pristine Si(100) in the p(2×2) buckled-dimer reconstruction after an uptake of 3.4 H atoms nm⁻², recoil ejection of H from the surface, T = 0 K, cell area A = 1.18 nm², E_recoil = 3.7 eV, outward and ⊥ surface, outermost H bound to 1 surface Si, single trajectory
functional: r²SCAN molecular dynamics
force on hydrogen directed back towards the surface at 2.14 fs: 2.89 eV/Å
force on hydrogen directed back towards the surface at 4.94 fs: 2.37 eV/Å
force on hydrogen directed back towards the surface at 9.13 fs: 0.80 eV/Å
force on hydrogen directed back towards the surface at 15.1 fs: 0.34 eV/Å